Simulation summary

| Compound | Method | Adsorption energy E_ads of the final O adatoms [eV] | Average oxygen chemisorption energy [eV] |
|---|---|---|---|
| O on Nb(110) exposed to 300 L O2 at 600 K | r2SCAN (VASP) | -3.73 | -4.50 |
| O on W(110) exposed to 100 L O2 at 300 K | BEEF-vdW (VASP) | -3.25 | -3.69 |
| oxygen on Ru(0001), after 3 L of O2 at 200 K | PET-MAD (a learned potential) | -2.78 | -3.28 |
| oxygen on a monolayer of Pd on Au(111), after 3 L of O2 at 350 K | the mean of r2SCAN and BEEF-vdW | -1.39 | -1.35 |
| O on Zr(0001) exposed to 3 L O2 at 350 K | the mean of r2SCAN and BEEF-vdW | -5.96 | -6.00 |
| O on Ir(111) exposed to 3 L O2 at 400 K | PET-MAD (a learned potential) | -2.27 | -2.57 |
| oxygen on Co(0001), after 30 L of O2 at 400 K | BEEF-vdW (VASP) | -2.04 | -2.31 |
| oxygen on a monolayer of Pt on Ru(0001), after 1000 L of O2 at 250 K | r2SCAN (VASP) | -0.43 | -0.371 |